compound & space group & system & method & remark & surface energy [J/m²] \\
\hline
CsCaBr3 & Cmcm & (100) surface, 4.3 Å film & vdW-DF3-opt1 & doubtful: it includes the strain energy of another functional's geometry & 0.29 \\
(110) Hf$_{3}$Cu surface & P4/mmm, No. 123 & 8.8 Å thick & PET-OMat-S (machine-learned potential) & - & 1.64 \\
(001) Fe$_{4}$Co surface & Fmmm, No. 69 & 9.9 Å thick & GGA-PBEsol & - & 2.88 \\
(110) Zr$_{2}$TiNi surface & P4mm, No. 99 & 8.7 Å thick & vdW-DF3-opt2 & doubtful: it includes the strain energy of another functional's geometry & 1.83 \\
ScSeS & C2/m & (001) surface, 10.1 Å film & HSE06 & - & 0.30 \\
(010) YAu$_{6}$Al surface & C2/m, No. 12 & 10.8 Å thick & GGA-PBEsol & - & 1.18 \\
Ba3AuAg3 & C2/m & (100) surface, 11.2 Å film & rMS-RPBEl & doubtful: it includes the strain energy of another functional's geometry & 0.38 \\
(001) Mn$_{2}$Fe$_{2}$Co$_{3}$ surface & I4/mmm, No. 139 & 9.9 Å thick & MEAM (force field) & - & 1.89 \\
(001) Sn$_{2}$HgBi$_{2}$ surface & P$\bar{1}$, No. 2 & 11.5 Å thick & optB86b-vdW & doubtful: it includes the strain energy of another functional's geometry & 0.61 \\
(11$\bar{2}$0) hexagonal La$_{2}$O$_{2}$S surface & P$\bar{3}$m1, No. 164 & 6.0 Å thick & LDA & doubtful: it includes the strain energy of another functional's geometry & 1.17 \\
(100) SrMgPd surface & Pnma, No. 62 & 15.0 Å thick & HSE06 & doubtful: it includes the strain energy of another functional's geometry & 0.81 \\
(11$\bar{2}$0) Cd$_{3}$Hg$_{2}$Se$_{5}$ surface & R3m, No. 160 & 4.3 Å thick & r²SCAN & - & 0.24 \\
(10$\bar{1}$0) Ag$_{3}$CuIn$_{3}$ surface & P6$_{3}$/mmc, No. 194 & 14.4 Å thick & HSEsol & doubtful: it includes the strain energy of another functional's geometry & 0.73 \\
(110) HfPdCuIn surface & F$\bar{4}$3m, No. 216 & 6.8 Å thick & GGA-PBEsol & - & 1.69 \\
(010) V$_{3}$Mo$_{3}$Al surface & P$\bar{1}$, No. 2 & 11.3 Å thick & r²SCAN & - & 2.72 \\
InGa4As2Sb3 & R3m & (11-20) surface, 6.4 Å film & LDA & doubtful: it includes the strain energy of another functional's geometry & 0.67 \\
(11$\bar{2}$0) Ge$_{2}$Si$_{7}$C surface & R3m, No. 160 & 7.5 Å thick & vdW-DF & doubtful: it includes the strain energy of another functional's geometry & 0.97 \\
(110) Au$_{3}$Sn$_{2}$Bi$_{2}$ surface & C2/m, No. 12 & 12.1 Å thick & BEEF-vdW & doubtful: it includes the strain energy of another functional's geometry & 0.47 \\
(110) Mn$_{2}$IrAl surface & F$\bar{4}$3m, No. 216 & 4.1 Å thick & LDA & doubtful: it includes the strain energy of another functional's geometry & 2.40 \\
(110) CaLaPdAu surface & F$\bar{4}$3m, No. 216 & 12.7 Å thick & HSEsol+SOC & doubtful: it includes the strain energy of another functional's geometry & 0.84 \\
(110) HfZr$_{2}$Cu surface & P4/mmm, No. 123 & 11.1 Å thick & HSE06 & doubtful: it includes the strain energy of another functional's geometry & 1.78 \\
(010) NbVMo$_{2}$B$_{4}$ surface & Amm2, No. 38 & 4.7 Å thick & MACE-MPA-0 (machine-learned potential) & - & 3.36 \\
(110) KTlCl$_{2}$ surface & Fm$\bar{3}$m, No. 225 & 5.3 Å thick & LDA & doubtful: it includes the strain energy of another functional's geometry & 0.22 \\
MgAg4Al2 & R-3m & (0001) surface, 13.9 Å film & HSE06 & doubtful: it includes the strain energy of another functional's geometry & 0.65 \\